DFT-PBE predicts that GaAl$_{2}$N$_{2}$As (P3m1, no. 156) has a volume of 14.6 Å³/atom.
revPBE predicts that bcc tantalum metal has a bulk modulus of 197 GPa. Experiment gives it a bulk modulus of 196 GPa (298 K).
DFT-PBEsol predicts that Sr2ZrHfO6 (I4/m) (-1.5% biaxial strain in the (110) plane) has an energy relative to the unstrained cell of 7.838 meV/atom and a mean in-plane stress, positive in tension of -6.117 GPa.
SevenNet-0 (machine-learned potential) predicts that silver aluminium telluride (P3m1, no. 156) has a shear modulus (Hill average) of 7.30 GPa, a Young's modulus (Hill average) of 20.60 GPa, an elastic constant C11 of 47.06 GPa, an elastic constant C12 of 33.22 GPa, an elastic constant C13 of 32.50 GPa and an elastic constant C33 of 58.46 GPa.
AM05 predicts that CuNiSeTe (R3m, no. 160) (P = 4 GPa) has a volume of 16.4 Å³/atom.
DFT-PBEsol gives BiSbS$_{3}$ (C2, no. 5) (+3% (001) biaxial strain) a hole mass (harmonic mean over directions) of 0.726 m_e, an energy relative to the unstrained cell of 4.577 meV/atom and a mean in-plane stress, positive in tension of 0.938 GPa.
GFN1-xTB (tight binding) gives TaSi$_{4}$C$_{3}$Ge$_{2}$ (P3m1, no. 156) a computed band gap of 0.00 eV.
DFT (r2SCAN) predicts that AlGa2As3 (P3m1) has a formation energy of -0.52 eV/atom.